First-principles data

| compound | symmetry | case | method | remark | electron effective mass m* [m0] | experiment |
|---|---|---|---|---|---|---|
| ordered ScGa0.5Al0.5O3 | No. 187 | - | GGA-PBEsol | - | 0.54 | - |
| orthorhombic silicon(IV) selenide | - | - | LDA | - | 0.65 | - |
| low cristobalite (silicon dioxide) | - | uniaxially strained by +2.4% along [100], zero transverse strain | r²SCAN | - | 0.54 | SiO2 (amorphous): electron mass 0.5 m_e (film, tunnelling effective mass, thermally grown thin oxide, Fowler-Nordheim tunnelling) |
| SnSSe | No. 164 | (0001)-plane biaxial strain: +1.5% | LDA | - | 0.29 | - |
| ordered W0.25Mo0.75S2 | No. 25 | - | rev-vdW-DF2 | doubtful | 0.70 | - |
| In5ScN6 | No. 157 | keeping the In5AlN6 lattice | GGA-PBEsol | - | 0.14 | - |
| Pb4FeTaO8 | No. 65 | - | r²SCAN | doubtful | 0.85 | - |
| ordered AlAs0.25P0.25Sb0.5 | No. 6 | - | GGA-PBE | - | 0.33 | - |
| Ge2SiN4 | R3m | -0.75% biaxial strain in the (0001) plane | PBE+D3 | - | 0.37 | - |
| Al2AsSb | R3m | - | MS2 | - | 0.13 | - |
| γ-tungstic oxide | - | (001)-plane biaxial strain: +1% | GGA-PBEsol | doubtful | 0.36 | unstrained WO3 (P21/c): electron mass 0.9 m_e (298 K, approximate value) |
| ordered Al0.5In1.5O3 | No. 148 | R3 ordering, 12% unlike pairs | r²SCAN | - | 0.23 | - |
| Cu3TeS3Cl | No. 160 | +3% equibiaxial strain in (0001), other strain components zero | r²SCAN | - | 0.36 | - |
| CsSbP2O8 | P-3 | +1.6% uniaxial strain along [0001] | optB88-vdW | - | 1.14 | - |
| Ga2AlN3 | No. 146 | - | GGA-PBEsol | - | 0.22 | - |
| Na2HCl | P4/mbm | - | WC | - | 0.45 | - |
| manganese(IV) oxide | No. 102 | - | LAK | - | 1.26 | - |
| HfSiC2 | No. 160 | - | GGA-PBE | doubtful | 0.45 | - |
| Sr2YNbO6 | P4/mmm | - | GGA-PBEsol | doubtful: the gap is so narrow that the bands may be inverted | 0.45 | - |
| BiSbSe3 | No. 9 | - | WC | doubtful: the gap is so narrow that the bands may be inverted | 0.44 | - |
| Mg2Pb3S4Se | No. 44 | - | GGA-PBEsol | - | 0.26 | - |
| PbHgSe2 | - | sheet, under an in-plane biaxial strain of -0.75% | r²SCAN | - | 0.08 | - |
| Hf3Si3N8 | No. 6 | - | GGA-PBEsol | doubtful | 0.54 | - |
| Sn2GeSe6 | - | sheet, +1.5% biaxial strain in its plane | GGA-PBEsol | - | 0.30 | - |